Computed values

r²SCAN gives Pd1 Ti3 Zn2 [P4mm] a density of 6.83 g/cm³, an energy above competing phases of 24 meV/atom, a cohesive energy of 3.87 eV/atom and a states at Fermi level of 0.52 per eV per atom.

r²SCAN gives In1 N1 Ti3 [P4/mmm] (treated as non-magnetic) a density of 6.18 g/cm³, a cohesive energy of 5.22 eV/atom and a states at Fermi level of 0.836 per eV per atom. Experiment gives In1 N1 Ti3 (cubic, Pm-3m) a density of 6.15 g/cm³ (X-ray density).

r²SCAN predicts that Sc7HfB16 [P6/mmm] has a density of 4.60 g/cm³, an energy above competing phases of 1 meV/atom, a cohesive energy of 6.48 eV/atom and a states at Fermi level of 0.27 per eV per atom.

r²SCAN gives half-Heusler MgNiSb [F-43m] a density of 6.20 g/cm³, an energy above competing phases of -51 meV/atom, a cohesive energy of 3.40 eV/atom and a states at Fermi level of 0.48 per eV per atom.